First-principles data

crystal  space group  case  theory  result
ZrTaC₂  P3m1  Hf replacing Ta (Hf_{Ta}) (site 2 of 3), substituted fraction x = 1/9  SevenNet-0 (machine-learned potential)  substitution energy -0.80 eV
ordered TiSi₀.₇₅Ge₀.₂₅  P2/m  As replacing Si (As_{Si}) (site 1 of 3), 16.7% As doping  SCAN  density of states within about 0.4 eV of the Fermi level 0.547 states/eV per atom
L12 FePd₃  -  Ni replacing Fe (Ni_{Fe}), 25% Ni doping  LDA (VWN)  density of states within about 0.4 eV of the Fermi level 1.187 states/eV per atom; spin polarisation near the Fermi level -33.68 %; net spin moment of the cell 13.38 μB; largest spin moment on one atom 3.205 μB
Ru₄Ni₃ (100)  C2/m  8.5 Å thick  DFT-PBEsol  work function 4.73 eV